Calculated properties

Formula  Case  Functional  Remark  Result
thermal ALD of Ni on Ni(111) from Ni(CH2CHCH2)2, then O2, then CH3OH  doses: 10 Pa for 2 s then 100 Pa for 10 s then 100 Pa for 10 s, with 5 s purges  a mean-field microkinetic model on optB88-vdW//rev-vdW-DF2 (worse than guessing on published processes)  this model missed its lab check; the model has no sink for the precursor's carbon, so any that stays limits growth; saturation is unsure, as dense layers rebuild the surface; no growth of Ni, with solid NiO favoured; that may be false, as this functional puts deposition too far uphill  net Ni growth per cycle (100 °C) 0.00 atoms/nm²
thermal ALD of NiSi on Ni/Si-terminated NiSi(010) (axes b < a < c) from Ni(CO)4, then SiH4  doses: 10 Pa for 2 s then 100 Pa for 10 s, with 5 s purges  a mean-field microkinetic model on r²SCAN+rVV10//rev-vdW-DF2 (worse than guessing on published processes)  this model missed its lab check; growth from the precursor alone may be false; the model has no sink for the precursor's carbon, so any that stays limits growth; saturation is unsure, as dense layers rebuild the surface; unlimited, CVD-like growth from an endless supply of gas, off the film's composition, with solid C favoured  net Ni growth per cycle (200 °C) 96 atoms/nm²; net Si growth per cycle (200 °C) 190 atoms/nm²; net Ni growth per cycle (400 °C) 11000 atoms/nm²; net Si growth per cycle (400 °C) 22000 atoms/nm²